DFT results

PBE+D3(BJ) gives a neutral O-site vacancy (site 1 of 3) in Ga₂O₃ (P1̄, triclinic) (30-site supercell, μ_Ga at the Ga-rich limit) (remark: doubtful: it includes the strain energy of another functional's geometry) an E_form of 0.83 eV.
HSE06@PBE predicts that a sheet of As2Te3 (C2/m) (2 layers) has an E_vac − E_CBM of 4.03 eV.
rSCAN gives GaAlPAs (Cm, monoclinic) (remark: doubtful: it includes the strain energy of another functional's geometry) a ΔE_mix vs. P3m1 Ga₂PAs and P3m1 Al₂PAs of 6.213 meV per atom.
PBEsol gives a thin film exposing the (100) face of NiGe (ca. 8 Å thick, outermost germanium exchanged for aluminum) a DOS near E_F (about ±0.2 eV) of 0.564 states/eV per atom.
r2SCAN+D3(BJ) predicts that Sn2SSe3 (P21/m) has an atomic volume of 25.6 Å³/atom.
PBE predicts that zinc-blende SnGe has an atomic volume of 30.0 Å³/atom.
PET-OMat-S (machine-learned potential) predicts that an AlSc₂N₃(101̄0) slab (P3̄m1, trigonal) (10.8 Å slab) has an E_surf of 2.77 J/m^2.
PBEsol predicts that the (001) surface of TiTaSi4 (P2/c) (8.3 Å film) has an electron work function of 4.29 eV.
LDA gives Zn₈Cd₂Mg₂O₁₁Cl (P1, triclinic) a calculated maximum gap around the Fermi energy of 0.736 eV and a calculated gap between the highest occupied and lowest unoccupied levels of 0.000 eV.
HSE06 gives a sheet of Bi2Sb2SeTe5 (Cm) (2 layers) (remark: doubtful) a valence band maximum below the vacuum level of 4.99 eV.
PBEsol gives the (10-10) surface of HfMnGe (P-62m) (22.6 Å film) an E_surf of 2.45 J/m^2.
LDA gives a 2D slab of 2H-TaS₂ (3-layer stack) a DOS near E_F (about ±0.2 eV) of 0.737 states/eV per atom.
PBE gives a Si₂CGe(010) slab (Cm, monoclinic) (3.5 Å slab) a valence band maximum below the vacuum level of 4.82 eV.
optB88-vdW predicts that a GeSi₃(110) slab (Pmma, orthorhombic) (4.1 Å film with H-terminated surfaces) has an E_vac − E_CBM of 3.25 eV.
SevenNet-0+D3(BJ) (machine-learned potential) predicts that a neutral In vacancy in spinel CdIn2O4 (Fd-3m) (28-atom cell, from the pure elements) has an E_form of 8.44 eV.
LDA predicts that HfZrTi2Se8 (P2/m) has a DOS near E_F (about ±0.4 eV) of 0.262 states/eV per atom.